First-principles data

We ran r2SCAN meta-GGA on a neutral In vacancy (site 3 of 3) in Au7In6Sb2 in P-3m1 (45-atom cell) and found that its density of states within about 0.4 eV of the Fermi level is 0.371 states/eV per atom. We ran r2SCAN meta-GGA on Sb substituting for S in Rb2Zn3S4 in Ibam (1 in 16) and found that its calculated widest gap near the Fermi level is 1.751 eV and its calculated gap between filled and empty levels is 0.895 eV. When Cu_Mg in Mg2LaZn3 in P6/mmm, No. 191 (1 in 12) is calculated with DFT (PBEsol), the substitution energy is -0.19 eV. When La3Cu in Imm2, No. 44 is calculated with PET-MAD-S 1.6 (machine-learned potential), the volume is 29.3 Å³ per atom.